Simulation summary

We ran r2SCAN on CoB in Pnma (+1.5% biaxial strain in the (100) plane, other dimensions held) and found that its reflectance at 589 nm is 60.03 %, its refractive index at 589 nm is 2.995, its extinction coefficient at 589 nm is 3.744, its refractive index at 193 nm is 2.142 and its extinction coefficient at 193 nm is 1.918.
We ran r2SCAN on orthorhombic SnCdPb₂S₄ in Pmm2 and found that its reflectance at 589 nm is 43.39 %, its refractive index at 589 nm is 4.262, its extinction coefficient at 589 nm is 1.558, its refractive index at 193 nm is 1.123 and its extinction coefficient at 193 nm is 1.707.
We ran r2SCAN on tetragonal FeMo₂B₂ in P4/mbm and found that its reflectance at 589 nm is 56.95 %, its refractive index at 589 nm is 3.352 and its refractive index at 193 nm is 2.003.
We ran r2SCAN on CaZn7O12 in Im-3 and found that its reflectance at 589 nm is 62.62 %, its refractive index at 589 nm is 0.972, its extinction coefficient at 589 nm is 2.551, its refractive index at 193 nm is 1.585 and its extinction coefficient at 193 nm is 0.304.
When trigonal NiIr₂ in P3̄m1 is calculated with PBEsol, the reflectance at 589 nm is 75.89 %, the refractive index at 589 nm is 2.433, the extinction coefficient at 589 nm is 5.347, the refractive index at 193 nm is 1.084 and the extinction coefficient at 193 nm is 1.765.
We ran r2SCAN on Cu7Si2 in P-3m1 and found that its reflectance at 589 nm is 41.89 %, its refractive index at 589 nm is 2.175, its extinction coefficient at 589 nm is 2.211 and its extinction coefficient at 193 nm is 1.953.
We ran PBEsol on tetragonal Cu₄Ti₃Co in P4mm and found that its reflectance at 589 nm is 62.44 %, its refractive index at 589 nm is 2.700, its extinction coefficient at 589 nm is 3.882 and its refractive index at 193 nm is 1.060.
Measurements on Mg2SiO4 (Imma) find a refractive index of 1.702 (beta, mean index of birefringent phase). We ran HSE06+BSE on wadsleyite (Mg₂SiO₄) in Imma and found that its reflectance at 589 nm is 7.233 % and its refractive index at 589 nm is 1.736.